Computed values

Formula  Symmetry  System  Theory  Remark  Result
wurtzite MgTe(11-20) slab  -  11.5 Å thick  r2SCAN+D4  -  E_vac − E_VBM 6.14 eV
Sn4As3  R-3m  -  optB88-vdW  -  density of electronic states g(E) within roughly 0.4 eV on either side of the Fermi level 0.313 states/eV per atom
CSi2  Imma  -  PBE  doubtful: it includes the strain energy of another functional's geometry  ΔH_f 0.44 eV per atom
rock salt TiN  Fm-3m  C at the N position, 1 in every 16 substituted  r2SCAN  doubtful: it includes the strain energy of another functional's geometry  energy of substitution 1.54 eV
B2NP(11-20) slab  R3m  7.3 Å thick  HSE06  -  calculated direct band gap 1.814 eV
β-PbO  Pbcm  sheet, 1 layer  PBE+D3  -  CBM effective mass 0.37 m_e
AlKF4  -  (100)-oriented film, slab thickness of about 7 Å, indexed in the ordered cell, F atoms nearest the surface replaced with Cl  HSEsol  -  E_vac − E_VBM 8.79 eV
CdCaAsBr  P-6m2  -  PBE+D3(BJ)  -  atomic volume 30.7 Å3/atom
MoWS2Se2  Cm  -  optB88-vdW  doubtful  CBM effective mass 0.72 m_e
PbSiC2(11-20) slab  P3m1  5.1 Å thick  PBE  -  conduction band minimum below the vacuum level 4.24 eV
Al6Ag(100) slab  C2/m  4.3 Å thick  PBEsol  -  work function φ 4.45 eV
PtSeTe  P3m1  Br substituting for Se, 1 in 9  PET-OMat-S (machine-learned potential)  doubtful: it includes the strain energy of another functional's geometry  energy of substitution 0.26 eV
HfSi4C5  I-4  (100) surface, 14.1 Å film  r2SCAN  -  mean nearest-neighbour distance 1.880 Å; extent of the slab's atomic coordinates along the surface normal 13.21 Å; shortest interatomic distance d_min 1.768 Å
ordered Sc0.5In0.5N(11-20) slab  R-3m  4.9 Å thick  LDA  doubtful: it includes the strain energy of another functional's geometry  surface energy γ 2.55 J/m^2
Ca3GeO  Imma  neutral O vacancy, 30-site supercell, all Δμ = 0 relative to the elemental phases  PBEsol  -  E_f 6.89 eV
Sn2Ge2SSe3  Pm  sheet, 1 layer  HSE06@PBE  doubtful  E_vac − E_VBM 4.94 eV
ordered Hf0.5Ti0.5O2  P-421m  Nb at the Ti position, 1 in every 4 substituted  LDA  -  net spin magnetization integrated over the cell 0.987 Bohr magnetons; largest local spin magnetic moment μ_spin 0.232 Bohr magnetons
Sn3Se4S2  P-1  two-dimensional crystal, layer count 1  PBE+D3(BJ)  -  cleavage energy 0.34 J/m^2
Pd  Fm-3m  neutral H interstitial, supercell of 27 atoms  AM05  doubtful: the average over energy may be far from the value at the Fermi level itself, and can even change the other way  density of electronic states g(E) within roughly 0.4 eV on either side of the Fermi level 1.481 states/eV per atom
BaNaP  P-62m  -  B3LYP  -  calculated E_g 2.05 eV
AlBNP(010) slab  Cm  4.6 Å thick  PBEsol  -  work function φ 4.38 eV
WSiGe  Pmmn  Re substituting for W (next to 6 Ge and 4 Si), 1 in 8  r2SCAN  -  energy of substitution 0.11 eV
Ge7Si5  P3m1  P at the Si position (site 5 of 5), 20% P doping  r2SCAN  -  unit cell dimension a 3.945 Å; lattice parameter c 19.19 Å; mean dopant–neighbour distance over the 4 closest atoms 2.389 Å; volume change per atom 0.106 %
ordered AlAs0.5Sb0.5(100) slab  P-4m2  19.1 Å thick  HSEsol  -  calculated direct band gap 1.759 eV